Simulation summary

crystal; method; remark; result
Br in place of one Rh atom 5.2 Å below the Rh(110) surface; BEEF-vdW on rescaled rev-vdW-DF2 geometries; the same calculation in rev-vdW-DF2 missed its lab check on pure metals; substitution energy (Br taken from gaseous HBr minus ½ H2, Rh returned to solid Rh) 3.08 eV
one titanium atom incorporated on the silicon sublattice in the outermost plane of the silicon-terminated (110) face of Mo3Si; r²SCAN+rVV10 on rescaled rev-vdW-DF2 geometries; the same calculation in rev-vdW-DF2 missed its lab check on pure metals; "substitution energy (Ti taken from solid Ti, Si returned to solid Si) 1.70 eV; segregation energy (from the like site 3.2 Å deep, negative if this site is favored) 0.56 eV"